{"formula": "ordered Hg0.5Zn0.5Se", "sg": "Pmn21, #31", "xc": "r2SCAN+SOC", "remark": "The undoped crystal's own electrons and holes change the coefficient by 10 μV/K or more up to 10¹⁸ per cm³ at 600 K and up to 10¹⁹ at 900 K, and the second set's often at heavier doping and lower temperature too. Those values, of which some even have their sign reversed, hang on the gap, and on giving electrons and holes the same relaxation time. r2SCAN usually makes a gap too narrow. HSE06 gives these bands a gap of 0.81 eV", "intrinsic charge-carrier density (ni, 300 K) [per cm³]": 3.9e+15, "intrinsic charge-carrier density (ni, 600 K) [per cm³]": 3.1e+17, "intrinsic charge-carrier density (ni, 900 K) [per cm³]": 1.8e+18}
{"formula": "La5Pb3P", "sg": "P63/mcm, #193", "xc": "HSE06+SOC", "intrinsic charge-carrier density (ni, 300 K) [per cm³]": 3e+19, "intrinsic charge-carrier density (ni, 600 K) [per cm³]": 1.3e+20, "intrinsic charge-carrier density (ni, 900 K) [per cm³]": 2.8e+20}
{"formula": "LaAgSb2", "sg": "P4/nmm", "xc": "r2SCAN+SOC", "remark": "The undoped crystal's own electrons and holes change the coefficient by 10 μV/K or more up to 10²¹ per cm³ at 300 K, up to 10²¹ at 600 K and up to 10²¹ at 900 K, and the second set's often at heavier doping and lower temperature too. Those values, of which some even have their sign reversed, hang on the overlap, and on giving electrons and holes the same relaxation time. r2SCAN can close a real gap", "intrinsic charge-carrier density (ni, 300 K) [per cm³]": 8.8e+20, "intrinsic charge-carrier density (ni, 600 K) [per cm³]": 9.2e+20, "intrinsic charge-carrier density (ni, 900 K) [per cm³]": 9.9e+20}
{"formula": "InAl2Sb3", "sg": "Cc", "xc": "r2SCAN+SOC", "remark": "The undoped crystal's own electrons and holes change the coefficient by 10 μV/K or more up to 10¹⁸ per cm³ at 900 K, and the second set's often at heavier doping and lower temperature too. Those values hang on the gap, and on giving electrons and holes the same relaxation time. r2SCAN usually makes a gap too narrow. HSE06 gives these bands a gap of 1.39 eV", "intrinsic charge-carrier density (ni, 600 K) [per cm³]": 7.8e+14, "intrinsic charge-carrier density (ni, 900 K) [per cm³]": 6.9e+16}